Simulation summary

We ran HSE06 with spin-orbit coupling on Mg4SiS6 in Cc, no. 9 and found that its density-of-states mass of the n side's electrons is 0.38 mₑ and its computed excess of its least direct gap over that gap is 0.00 eV.

We ran HSE06 with spin-orbit coupling on Rb2PbO2 in P-1, no. 2 and found that its density-of-states mass of the n side's electrons is 0.89 mₑ and its computed excess of its least direct gap over that gap is 0.00 eV.

We ran HSE06 with spin-orbit coupling on wurtzite-stannite Cu2CdSiSe4 and found that its density-of-states mass of the n side's electrons is 0.17 mₑ and its computed excess of its least direct gap over that gap is 0.00 eV.

We ran HSE06 with spin-orbit coupling on SrGa4O7 in C2/c, no. 15 and found that its density-of-states mass of the n side's electrons is 0.39 mₑ and its computed excess of its least direct gap over that gap is 0.00 eV.

When Zn2PtO4 in Imma, no. 74 is calculated with HSE06 with spin-orbit coupling, the density-of-states mass of the n side's electrons is 0.49 mₑ and the computed excess of its least direct gap over that gap is 0.37 eV.

We ran HSE06 with spin-orbit coupling on ordered Mg0.25Cd0.75S in P-43m, no. 215 and found that its density-of-states mass of the n side's electrons is 0.22 mₑ and its computed excess of its least direct gap over that gap is 0.00 eV.

We ran HSE06 with spin-orbit coupling on AgInGeSe4 in I-4, no. 82 and found that its density-of-states mass of the n side's electrons is 0.21 mₑ and its computed excess of its least direct gap over that gap is 0.00 eV.

When Sr2Sn in Pnma, no. 62 is calculated with HSE06 with spin-orbit coupling, the density-of-states mass of the n side's electrons is 0.35 mₑ and the computed excess of its least direct gap over that gap is 0.00 eV.

We ran HSE06 with spin-orbit coupling on Mg2ZnS3 in Cc, no. 9 and found that its density-of-states mass of the n side's electrons is 0.26 mₑ and its computed excess of its least direct gap over that gap is 0.00 eV.

We ran HSE06 with spin-orbit coupling on SrS3 (strontium trisulfide) in Aea2, no. 41 and found that its density-of-states mass of the n side's electrons is 1.52 mₑ and its computed excess of its least direct gap over that gap is 0.00 eV.

When pyroxene-type BiGaO3 is calculated with HSE06 with spin-orbit coupling, the density-of-states mass of the n side's electrons is 0.40 mₑ and the computed excess of its least direct gap over that gap is 0.07 eV.

When wurtzite-derived Zn2PN3 is calculated with HSE06 with spin-orbit coupling, the density-of-states mass of the n side's electrons is 0.36 mₑ and the computed excess of its least direct gap over that gap is 0.79 eV.

We ran HSE06 with spin-orbit coupling on wurtzite lithium bromide in P63mc, no. 186 and found that its density-of-states mass of the n side's electrons is 0.43 mₑ and its computed excess of its least direct gap over that gap is 0.00 eV.

We ran HSE06 with spin-orbit coupling on Rb3CuSe2 in R-3c and found that its density-of-states mass of the n side's electrons is 0.37 mₑ and its computed excess of its least direct gap over that gap is 0.00 eV.